{"compound": "reactant complex of the gas-phase reaction Hf(CH3O)(MeCp)2(CH3) + Si(O)(OSiH3)2 → Hf(OSi(CH3)(OSiH3)2)(CH3O)(MeCp)2", "system": "singlet; second reactant: a molecular model of a silanone, which is an Si=O; surface modeled: silica", "method": "ωB97X-D3(BJ)", "Hf–C distance (bond broken in the reaction) [Å]": 2.50, "Mayer bond index of the Hf-C bond that the reaction cleaves": 0.60, "Hf–O distance (bond formed in the reaction) [Å]": 4.47, "Hf-O MBO (bond formed on reaction)": 0.00, "Si–C distance (bond formed in the reaction) [Å]": 1.93, "Si-C MBO (bond formed on reaction)": 0.87}